DFT results

orthorhombic HfZrNb2O8 (space group Pmm2), -0.5% isotropic strain within the (001) plane
functional: DFT (PBEsol)
lattice constant a: 3.535 Å
lattice constant b: 7.047 Å
lattice constant c: 5.078 Å
density: 7.660 g/cm³
mean distance to the nearest neighbour: 2.042 Å
shortest distance from Nb to its first shell of neighbours: 2.011 Å

Hf3Se5Te, sheet, -1.2% biaxial strain in its plane
functional: DFT (PBE)
energy relative to the unstrained cell: 3.197 meV/atom
mean in-plane stress, positive in tension: -0.922 N/m